CrV₃O₁₀ [P4̄m2] by r2SCAN+U+rVV10 => average Bader volume per Cr atom 7.3 Å^3, average Bader volume per V atom 6.9 Å^3, average Bader volume per O atom 14.4 Å^3
Ba₃MgRhO₆ [R3̄c] by r²SCAN => average Bader volume per Ba atom 22.5 Å^3, average Bader volume per Mg atom 5.2 Å^3, average Bader volume per Rh atom 10.8 Å^3, average Bader volume per O atom 14.0 Å^3
Rb₂B₂S₇ [C2/c] by r2SCAN+rVV10 => average Bader volume per Rb atom 27.7 Å^3, average Bader volume per B atom 3.5 Å^3, average Bader volume per S atom 28.4 Å^3
KEuMnO3 [Cmcm] by r2SCAN+U => average Bader volume per K atom 21.8 Å^3, average Bader volume per Eu atom 16.6 Å^3, average Bader volume per Mn atom 11.5 Å^3, average Bader volume per O atom 18.8 Å^3
Cu2Se [C2/m] by r2SCAN+rVV10 => average Bader volume per Cu atom 11.9 Å^3, average Bader volume per Se atom 25.0 Å^3
Ti₂Nb₅Rh [Pbam] by r²SCAN => average Bader volume per Ti atom 11.4 Å^3, average Bader volume per Nb atom 18.4 Å^3, average Bader volume per Rh atom 21.5 Å^3
Rb2YBiS4 [P2/m] by r2SCAN+rVV10 => average Bader volume per Rb atom 27.3 Å^3, average Bader volume per Y atom 14.8 Å^3, average Bader volume per Bi atom 22.1 Å^3, average Bader volume per S atom 32.5 Å^3
Ta₃Mn₈In [P3m1] by r²SCAN => average Bader volume per Ta atom 16.4 Å^3, average Bader volume per Mn atom 13.1 Å^3, average Bader volume per In atom 17.7 Å^3
La₄Pt₂Bi [Cmcm] by r²SCAN => average Bader volume per La atom 26.4 Å^3, average Bader volume per Pt atom 35.8 Å^3, average Bader volume per Bi atom 48.3 Å^3
InSn2Bi [Fm-3m] by r2SCAN+rVV10 => average Bader volume per In atom 25.5 Å^3, average Bader volume per Sn atom 27.8 Å^3, average Bader volume per Bi atom 29.8 Å^3
Fr₂CrBr₄ [I4/mmm] by r2SCAN+U+rVV10 => average Bader volume per Fr atom 43.0 Å^3, average Bader volume per Cr atom 12.4 Å^3, average Bader volume per Br atom 37.4 Å^3
La₂Cu₅Zn₁₂ [R3̄m] by r²SCAN => average Bader volume per La atom 21.9 Å^3, average Bader volume per Cu atom 13.8 Å^3, average Bader volume per Zn atom 15.2 Å^3
Y₂AlSi [P2₁/m] by r²SCAN => average Bader volume per Y atom 17.9 Å^3, average Bader volume per Al atom 24.9 Å^3, average Bader volume per Si atom 33.4 Å^3
YNiRhSi₂ [I4̄m2] by r²SCAN => average Bader volume per Y atom 14.4 Å^3, average Bader volume per Ni atom 13.6 Å^3, average Bader volume per Rh atom 19.5 Å^3, average Bader volume per Si atom 15.1 Å^3
Zr₂Pd₃Ga₄ [Cmce] by r²SCAN => average Bader volume per Zr atom 15.7 Å^3, average Bader volume per Pd atom 19.1 Å^3, average Bader volume per Ga atom 15.2 Å^3
Sr2NiMoO6 [P21/c] by r2SCAN+U => average Bader volume per Sr atom 15.6 Å^3, average Bader volume per Ni atom 8.4 Å^3, average Bader volume per Mo atom 8.1 Å^3, average Bader volume per O atom 12.4 Å^3
PdTiO₄ [I4₁md] by r²SCAN => average Bader volume per Pd atom 10.8 Å^3, average Bader volume per Ti atom 6.8 Å^3, average Bader volume per O atom 11.4 Å^3
LaAgAl₄Ge₂ [R3̄m] by r²SCAN => average Bader volume per La atom 23.5 Å^3, average Bader volume per Ag atom 34.5 Å^3, average Bader volume per Al atom 10.1 Å^3, average Bader volume per Ge atom 34.6 Å^3
MnSn2 [I4/mcm] by r²SCAN => average Bader volume per Mn atom 14.1 Å^3, average Bader volume per Sn atom 24.6 Å^3
Sr4Pd2Zn [Cm] by r²SCAN => average Bader volume per Sr atom 25.8 Å^3, average Bader volume per Pd atom 41.2 Å^3, average Bader volume per Zn atom 43.2 Å^3
Sr(SCN)₂ [C2/c] by r²SCAN => average Bader volume per Sr atom 18.4 Å^3, average Bader volume per C atom 10.3 Å^3, average Bader volume per N atom 19.0 Å^3, average Bader volume per S atom 28.8 Å^3
La₂Ni₂Al [Cmmm] by r²SCAN => average Bader volume per La atom 22.8 Å^3, average Bader volume per Ni atom 19.0 Å^3, average Bader volume per Al atom 25.3 Å^3
Ac₃MoO₆Cl₃ [P6₃/m] by r²SCAN => average Bader volume per Ac atom 20.7 Å^3, average Bader volume per Mo atom 9.0 Å^3, average Bader volume per O atom 12.7 Å^3, average Bader volume per Cl atom 26.4 Å^3
SrFePu2N4 [Cmcm] by r²SCAN => average Bader volume per Sr atom 17.7 Å^3, average Bader volume per Fe atom 10.0 Å^3, average Bader volume per Pu atom 16.9 Å^3, average Bader volume per N atom 14.4 Å^3